First-principles data

GaN [P6_3mc, #186], N vacancy at the perfect basal screw dislocation, Burgers vector 1/3⟨11-20⟩, line along ⟨11-20⟩, core structure: shuffle set, in the middle of a six-membered ring, one defect per 12.7 Å of line by r2SCAN (remark: this method missed its lab check in Si; the core shifts or is rebuilt, so it depends on the defects' spacing) → binding energy to the dislocation (positive if they attract, charge +1) 1.81 eV
the reaction HfCpCl3(g) + 3 SiH2Cl2(g) → HfSi(s) + CpH(g) + 2 SiHCl3(g) + 3 HCl(g) by r²SCAN+rVV10//rev-vdW-DF2 (remark: this method missed its lab check, putting depositions too far uphill) → electronic reaction energy 3.93 eV, reaction free energy with each gas at 1 bar (200 °C) 2.84 eV, reaction free energy with each gas at 1 bar (300 °C) 2.62 eV, reaction free energy with each gas at 1 bar (400 °C) 2.40 eV
step RhCl3* + Si* → RhCl2* + SiCl* on Rh(111) with a preadsorbed Si coverage of 9.9 nm⁻², 1.01 nm² cell by rev-vdW-DF2 → Rh-Cl distance in the transition state (breaking bond) 3.21 Å, Cl-Si distance in the transition state (forming bond) 2.53 Å, magnitude of the transition state's imaginary frequency (rigid slab) 94 cm-1, net Bader charge on the adsorbate in the transition state -1.84 e, zero-point correction to the forward barrier 0.00 eV
amorphous In-Zn mixed oxide with a molar In-to-Zn ratio of 2:1, Zn atom (bonded to 4 O; to 5 O without the defect; 3.30 Å from the defect) at interstitial H (charge -1; as H on metal; nearest metals In at 1.9 Å, In at 2.0 Å, In at 2.2 Å, In at 3.0 Å and Zn at 3.3 Å) by LAK on r²SCAN geometries (remark: such values missed their lab check; a learned potential made the glass; usually not the lowest form at this charge; includes a lasting rearrangement of the glass) → quadrupole coupling C_Q of ⁶⁷Zn 18.7 MHz
HfSiO4 in non-crystalline form, reaction Si-O + HCl → Si-Cl + H-O of one molecule with one Si-O bond, at one 1.61 Å bond picked for a low transition state, with the attacked Si bonded to 4 O, and the leaving O to 1 Si and 1 Hf at an angle of 109° to the bond by PBE0-D3(BJ) on r²SCAN+rVV10 geometries (remark: a learned potential made the glass) → computed gap of the cell at Γ (before the molecule comes) 6.72 eV
baddeleyite (ZrO2), Y(Zr)–La(Zr) center, charge -1, spin 1/2, about C1 symmetry, nucleus: Zr with 7 O at 2.05 to 2.25 Å, 3.07 Å from the atom with the most spin by r²SCAN on HSE06 geometries (remark: this charge is never the stable one) → quadrupole coupling eQVzz/h of ⁹¹Zr -17.9 MHz, net spin on the atom (in its Voronoi cell) -0.005 electrons
oxidation of the Si-Sn bond in the SiGeSn cluster model Si(OH)3-SnH3 by aqueous peracetic acid, 3 further explicit waters, etchant at 1 mol/L, an alternative to the lowest path found, one-step oxidation by ωB97M-V/C-PCM//B3LYP-D4 (remark: this method missed its lab check) → Gibbs energy barrier at 25 °C (largest rise from the reactants or any minimum reached first) 91.0 kJ/mol
Ge dangling bond (backed by three Ge) with added F near the interface of GeO2 on Ge(001) (model 2), 2.3 Å into the Ge from interface 1 by HSE06 (remark: one site in one model; the site was built around H, so may be tight; a lower structure may be missing; not checked against measurements) → binding energy (positive if bound) relative to interstitial F 8.8 Å into the Ge (Fermi level at the VBM of Ge) 2.21 eV, binding energy (positive if bound) relative to interstitial F 8.8 Å into the Ge (Fermi level at mid-gap of Ge) 1.77 eV, binding energy (positive if bound) relative to interstitial F 8.8 Å into the Ge (Fermi level at the CBM of Ge) 1.10 eV
ordered Hf0.5Zr0.5O2 [Pc, #7], Au(Hf), polar orthorhombic phase, Hf and Zr in alternate (001) planes, charge -2, spin 1/2, about C1 symmetry by PBEsol on HSE06 geometries → net spin on all the Au atoms 0.49 electrons, net spin on all the Hf atoms 0.02 electrons, net spin on all the O atoms 0.47 electrons, net spin on all the Zr atoms 0.02 electrons
In-Ga-Zn oxide (amorphous, 3:1:2 metal atomic ratio), Zn atom (neighbours O at 1.91, 2.01 and 2.05 Å; H at 1.67 Å; nearest metal Zn at 2.66 Å; 1.67 Å from the defect) at an O vacancy with one H 4.0 Å away (charge -1; as H on metal; the missing O was bonded to 2 In and 2 Zn; the metals nearest to the vacant site are In at 1.3 Å, In at 1.7 Å, In at 2.8 Å, Zn at 3.8 Å and Ga at 3.8 Å) by HSE06 on r²SCAN geometries (remark: such values missed their lab check; a learned potential made the glass; metals trap two of the electrons, and in HSE06 such forms are almost never as stable as charge +1; the sign means little, as η is near 1) → quadrupole coupling C_Q of ⁶⁷Zn -22.3 MHz, field-gradient asymmetry η 0.92
hydroxyl-covered wurtzite-type ZnO(0001) bearing 5.6 bridge-bonded OH groups per square nanometer, surface O atom (bonded to Zn, and to Ga of the adsorbate; accepting an H bond from O; 0.6 Å above the adsorbate-free surface's top heavy atom) beside the adsorbed product of the step O-Ga(NMe2)2* + H2O → O-Ga(NMe2)(OH)* + HNMe2 (earlier: Ga(NMe2)3 monomer binds at O-H and loses NMe2 as HNMe2), coverage 0.92 per nm² by r²SCAN on r²SCAN+rVV10 geometries (remark: the slab has an unscreened polarization field; the product may have lower forms) → Bader charge of O (ground state) -1.27 e, Bader charge of O (with the core hole, counting its charge) -0.77 e
(0001) face of β-Si3N4 bearing 6.0 NH2 and 6.0 NH per 100 Å², reaction Al-N-H* + SiH2Cl2 → Al-N-SiH2Cl* + HCl (next cycle's ligand exchange; following N-H* + AlMe3 → N-AlMe2* + CH4 and then N-AlMe2* + NH3 → N-AlMe(NH2)* + CH4 and then N-AlMe(NH2)* + NH3 → N-Al(NH2)2* + CH4; the grafted Al is bonded to one N and two NH2 of the surface), 1.50 nm² cell by r²SCAN+rVV10 → zero-point correction to the activation barrier (from the adsorbed state) -0.03 eV, zero-point correction to the transition-state energy (relative to the separated reactants) 0.06 eV, zero-point correction to the adsorption energy before reaction 0.09 eV, zero-point correction to the reaction energy (from the separated reactants to the separated products) -0.12 eV
θ-Al2O3 [C2/m, #12], Hf(Al)–Ga(Al) center, charge 0, spin 1/2, on the Al site with 4 O at a mean 1.77 Å and the Al site with 6 O at a mean 1.93 Å, about C1 symmetry, nucleus: O with 2 Al at 1.76 to 1.80 Å and 1 Ga at 1.87 Å, 3.24 Å from the atom with the most spin by DD-PBE0 on HSE06 geometries (remark: this charge is never the stable one) → isotropic ¹⁷O hyperfine coupling a -145 MHz, axial ¹⁷O hyperfine coupling b (A∥ = a + 2b) -16.0 MHz, quadrupole coupling eQVzz/h of ¹⁷O 4.29 MHz, net spin on the atom (in its Voronoi cell) 0.113 electrons
tetragonal SrTiO3 [I4/mcm], Cd on Ti's site, charge -1, spin 1/2, about C1 symmetry, nucleus: O with 2 Ti at 2.02 to 2.09 Å, 1 O at 2.24 Å and 2 Sr at 2.64 to 2.80 Å, with the most spin by HSE06 (remark: this charge is never the stable one; some of the distortion may be the host's own) → net p spin on the atom (in its PAW sphere) 0.424 electrons
free-standing HfO2 slab (parent phase: antipolar orthorhombic Pbca, orientation: (001), cation layers: 6), indexed on a 10.0 × 5.2 × 5.0 Å cell, with 2 × (O replaced by NH) on each face per 52 Å² cell by PBEsol on r²SCAN+rVV10 geometries (remark: not checked against measurements; the bare film is only metastable) → energy change from the bare film (per O replaced by NH, taking up NH3 and giving off H2O, negative if favorable) 0.549 eV
NiAl(110) surface carrying 4.3 Br atoms per nm² on its terrace, etch step *NiBr + *Br → NiBr2(g) (the Ni is an adatom, and takes Br from the terrace), 0.92 nm² cell by r²SCAN+rVV10 (remark: a structure isn't fully relaxed) → zero-point correction to the activation barrier -0.01 eV
α-quartz GeO2, V(O), net spin 1 μB at charge +1 and 0 μB at charge 0, in a metastable form at charge +1 by r2SCAN (remark: one charge is never the lowest (negative U); from an extrapolated curve; such values missed their lab check) → relaxation energy (charge +1, from the geometry of charge 0) 0.89 eV, Huang Rhys factor (charge +1, from the geometry of charge 0) 38
monoclinic Ga2O3, Mg(Ga)–C(O) center, charge +2, spin 1/2, on the O site with 3 Ga at a mean 1.91 Å and the Ga site with 6 O at a mean 2.00 Å, about C1 symmetry, nucleus: Mg with 5 O at 1.95 to 2.11 Å, part of the defect, 3.64 Å from the atom with the most spin by r²SCAN on HSE06 geometries (remark: the isotropic part lacks core polarization) → isotropic ²⁵Mg hyperfine coupling a -0.04 MHz, axial ²⁵Mg hyperfine coupling b (A∥ = a + 2b) -0.13 MHz
Ni(iPr-amd)2 adsorbed on Ni/Si-terminated NiSi(111) precovered with 7.8 Ni per nm², 1.54 nm² cell, iPr-amd: N,N'-diisopropylacetamidinate by RPBE//rev-vdW-DF2 (remark: the same calculation in rev-vdW-DF2 missed its lab check on clean surfaces; the surface itself rearranges; close to its periodic image, so may depend on the cell's size) → adsorption energy (negative if bound) -0.52 eV
selenium at the Σ5 (210)[001] symmetric tilt grain boundary in bcc molybdenum, one solute atom per 0.89 nm² by r2SCAN (remark: only its sign was checked against measurements) → Rice-Wang change in the work of separation per solute atom (negative if embrittling) (solute at its most stable site on either fracture surface) -2.98 eV, change in the work of separation per area (solute at its most stable site on either fracture surface) -0.54 J/m²
α-cristobalite SiO2(101) with 4.9 single silanols per nm², reaction O-H* + SnEt4 → O-SnEt3* + C2H6 (first ligand exchange), 1.63 nm² cell by HSE06-D3(BJ)//r²SCAN+rVV10 (remark: r2SCAN+rVV10 missed its lab check on barriers) → activation barrier (from the adsorbed state) 1.13 eV, transition-state energy (relative to the separated reactants) 0.36 eV, reverse barrier (from the adsorbed products) 2.17 eV, overall barrier (largest rise from any state to a later one, desorption included) 1.13 eV
BN, B PKA, hexagonal BN structure, bonded to 3 N, 192-atom cell at 0 K, at r2SCAN+rVV10's lattice, kicked about 3° off [11-20], 33° from pointing at a bonded neighbour, on a line that passes 0.1 Å from the B atom 2.5 Å ahead by r²SCAN molecular dynamics (remark: not checked against measurements) → threshold displacement energy (for any lasting damage) 77.5 eV, threshold displacement energy (for a Frenkel pair, not necessarily of the struck atom) 77.5 eV
BN in the cubic F-43m structure with 3.12% of the N atoms replaced by S (2.7×10²¹ cm⁻³), periodic array of neutral dopants, at the undoped r2SCAN lattice, no spin-orbit coupling by r2SCAN (remark: not checked against measurements) → band velocity relative to the undoped band's (corrected for the array's band folding, at the Fermi surface) 0.96, spectral weight kept by the unfolded band (at the Fermi surface) 95 %, share of the band on S (at the Fermi surface) 8.2 %, share of the band on the replaced atom before doping (at the Fermi surface) 1.2 %
cubic Y2O3 [Ia-3], Ni on Y's site, charge -2, spin 1/2, on the Y site with 6 O at a mean 2.28 Å, about C1 symmetry, nucleus: O with 1 Ni at 2.06 Å and 3 Y at 2.22 to 2.29 Å, 2.06 Å from the atom with the most spin by r²SCAN on HSE06 geometries → quadrupole coupling eQVzz/h of ¹⁷O -2.65 MHz, net spin on the atom (in its Voronoi cell) 0.028 electrons
amorphous In-Zn mixed oxide with a molar In-to-Zn ratio of 1:2, O atom (bonded to 1 In and 3 Zn; 3.00 Å from the defect) at an O vacancy holding one H (charge +1; as H on metal; the missing O was bonded to 4 Zn; nearest metals Zn at 1.9 Å, Zn at 1.9 Å, Zn at 2.0 Å, Zn at 2.5 Å and Zn at 3.5 Å) by LAK on r²SCAN geometries (remark: such values missed their lab check; a learned potential made the glass; the sign means little, as η is near 1) → quadrupole coupling C_Q of ¹⁷O -1.20 MHz
the (31-43) twin boundary in WC-type MoP by r²SCAN + Landauer transport (remark: this method missed its lab check on pure metals' clean boundaries) → specific resistance 1.93 fΩ m², mean electron reflection probability 56.4 %, Landauer conductance per area 0.2924 ×10¹⁵ S/m²
Si(100)-(2×1), with one H on each dimer atom, etch step H2O2(g) → H2O (near the surface, with no covalent bond to it) + O (on the site's neighbour Si and a further Si), with the surface's Si-Si parted (the first reaction of H2O2 near the C-Si back bond of (*Si)2(*SiH)CH; C in place of the reacting Si atom), 1.18 nm² cell by RPBE//r²SCAN+rVV10 (remark: r2SCAN+rVV10 missed its lab check on barriers; another bond may react more easily) → activation barrier (from the adsorbed state) 0.57 eV, transition-state energy (relative to the separated reactants) 0.65 eV, reverse barrier 5.25 eV, overall barrier (largest rise from any state to a later one) 0.65 eV
a regular Si-Si bond with added O near the interface of Si4O5N2 on Si(001), 0.1 Å into the amorphous Si4O5N2 from interface 2 by HISS (remark: one site in one model; a lower state of another sort isn't counted; the defect moves or rebonds away from this site; not checked against measurements) → binding energy (positive if bound) relative to a free O atom (charge 0 before and after) 6.16 eV, binding energy (positive if bound) relative to a free O atom (Fermi level at the VBM of Si) 6.16 eV, binding energy (positive if bound) relative to a free O atom (Fermi level at mid-gap of Si) 6.16 eV, binding energy (positive if bound) relative to a free O atom (Fermi level at the CBM of Si) 6.16 eV
wurtzite AlN [P6_3mc, #186], Na(Al), charge 0, spin 1, about Cs symmetry, nucleus: Al with 4 N at 1.87 to 1.89 Å, 1.89 Å from the atom with the most spin, mean of 2 alike by PBEsol on HSE06 geometries → quadrupole coupling eQVzz/h of ²⁷Al 3.35 MHz, net spin on the atom (in its Voronoi cell) 0.000 electrons
Al4Sb3As [P-43m], Cl on Sb's site, an ordered alloy by G0W0@r²SCAN + r²SCAN+rVV10 relaxation energies (remark: spin-orbit coupling matters here, and is left out; not converged with the cell's size; not checked against measurements) → transition level above valence band (+2/0) 0.74 eV
amorphous Ga-Zn mixed oxide with a molar Ga-to-Zn ratio of 5:1, O atom (of those within 4 Å) whose 1s level changes most at an O vacancy holding two H (charge 0) by HSE06 ΔSCF on r²SCAN geometries (remark: not checked against measurements; a learned potential made the glass; some sites include a lasting rearrangement of the glass) → core-level O 1s binding-energy shift (relative to its element's mean in the defect-free film, mean over 8 sites) 0.10 eV, core-level O 1s binding-energy shift (relative to its element's mean in the defect-free film, lowest of 8 sites) -0.64 eV, core-level O 1s binding-energy shift (relative to its element's mean in the defect-free film, highest of 8 sites) 1.08 eV, scatter (1σ) of the core-level O 1s binding-energy shift (over 8 sites) 0.58 eV
reactant complex of the gas-phase reaction MoO2(acac)2 + SiH3NHSiH3 → MoO(N(SiH3)2)(acac)2(OH), singlet; second reactant: a molecular model of an imide bridge; surface modeled: silicon nitride; acac: acetylacetonate by ωB97X-D3(BJ) → H-N distance (bond that the reaction breaks) 1.02 Å, H-N Mayer bond order (bond that the reaction breaks) 0.88, Mo-N distance (bond that the reaction forms) 4.19 Å, Mo-N Mayer bond order (bond that the reaction forms) 0.00, H-O distance (bond that the reaction forms) 1.98 Å, H-O Mayer bond order (bond that the reaction forms) 0.05